First-principles data

r2SCAN+rVV10 gives a free-standing (001) film of 6 cation layers cut from monoclinic (P21/c) ZrO2 (2×1 cell, bare, doped with 2 Sc for Zr and 1 O vacancy per 54 Å² cell, dopants in the second cation layer) (remark: not checked against measurements; includes a move of the O vacancy to the surface) a mean effective coordination number of Sc of 6.2, a mean bond length of Sc of 2.156 Å, a mean Bader charge of Sc of 2.11 e, a shortest distance from Sc to Sc of 5.09 Å, a shortest distance from Sc to O vacancy of 4.20 Å and a mean change in the bond vectors far from the dopants of 0.02 Å.